crystal, case, functional, remark, Arrhenius E_des for intact molecular desorption at 250 °C [eV], log10(A_des / s⁻¹) for molecular desorption at 250 °C, "150 °C rate constant for desorption as the intact molecule, as log10(k/s⁻¹)", "250 °C rate constant for desorption as the intact molecule, as log10(k/s⁻¹)", "350 °C rate constant for desorption as the intact molecule, as log10(k/s⁻¹)", "450 °C rate constant for desorption as the intact molecule, as log10(k/s⁻¹)"
"model SiOCH: methylated a-SiO2, 2.8 Si-CH3 nm⁻², 1.4 OH nm⁻²", "PH3 adsorbed, cell footprint 1.45 nm²", transition-state theory on r2SCAN+rVV10, not checked against measurements; one patch of a glass that a learned potential made; the slab may have a lower form, 0.29, 14.4, 10.9, 11.6, 12.0, 12.3
"amorphous Si3N4, surface groups: 4.3 NH2/nm² + 4.3 NH/nm²", "acetic acid adsorbed, cell footprint 1.16 nm²", transition-state theory on r2SCAN+rVV10, not checked against measurements; one patch of a glass that a learned potential made; the slab has a lower form, 0.95, 18.2, 6.9, 9.0, 10.5, 11.5